When an O vacancy in amorphous InGaZnO4 of low density (5.53 g/cm³) (168-atom sample no. 4) is calculated with HSE06 (relaxed in HSE06) (remark: a learned potential made the glass; not checked against measurements; the RPA puts such levels lower in energy; corrected for the glass's own relaxation), the transition level below conduction band (+2/0, between each charge's most stable site) is 0.24 eV.